## LuCdGe (P63mc)
PET-MAD-S 1.6 (machine-learned potential) results
single-crystal elastic constant C44: 51.39 GPa
ν (Hill average): 0.324
longitudinal sound speed in the polycrystalline material: 3.470 km/s
S-wave velocity of the polycrystalline material: 1.769 km/s
elastic-constant Debye temperature TD: 215.1 K

## titanium oxide (Ti₈O₁₃) (R-3)
DFT-PBE results
volume: 11.7 Å³ per atom

## wurtzite ZnS (P63mc), -1.2% biaxial strain in the (11-20) plane
HSE06@PBE results
calculated smallest direct gap: 3.270 eV
lab value: unstrained ZnS (2H, P63mc): band gap 3.91 eV (2 K, gap at Gamma)

## ordered YSc₀.₅Al₀.₅N₂ (Cm)
DFT-PBEsol results
directional harmonic mean hole mass ⟨1/mh*⟩⁻¹: 0.610 mₑ
polycrystalline shear modulus in the Voigt-Reuss-Hill approximation: 102.2 GPa
modulus of elasticity (Hill average): 256.0 GPa
ν (Hill average): 0.253
longitudinal sound speed in the polycrystalline material: 7.737 km/s